First-principles data

Compound, Symmetry, Theory, Mean distance from the Co site to its 4 nearest neighbours [Å]
CdMg₂CoO₄, Pm, PBEsol, 1.989